With LDA, we obtain for zinc diarsenide (ZnAs2) (I4122) a ΔE relative to P-3m1 of -137.1 meV per atom.